Calculated properties

HSE06+D3(BJ)//r2SCAN+rVV10 run on Re_4 adsorbed on pristine β-Si3N4(0001), no chemical reaction with the support (remark: the same calculation in r2SCAN+rVV10 missed its lab check; the surface is metastable, as it has a lower form; the flat form isn't level) finished: ΔE(upright or heaped − flat-lying) = -0.23 eV
r2SCAN+rVV10 run on a 6-atom Nb cluster on bare wurtzite ZnO(10-10), unreacted with the surface (remark: this method missed its lab check; a larger cell may hold a lower, longer shape; rests on an intact structure that is metastable against reacting with the surface; the flat form isn't level) finished: ΔE(upright or heaped − flat-lying) = 0.02 eV
PBEsol run on Ta_4 cluster on 1L-MoSe2, no chemical reaction with the support (remark: the same calculation in r2SCAN+rVV10 missed its lab check; rests on an intact structure that is metastable against reacting with the surface; the program warned about an electronic state; the flat form isn't level) finished: ΔE(upright or heaped − flat-lying) = -1.09 eV
r2SCAN+rVV10 run on 2-atom Al nanocluster on a single-layer 1T-HfS2 nanosheet, no chemical reaction with the support (remark: this method missed its lab check) finished: ΔE(upright or heaped − flat-lying) = 0.54 eV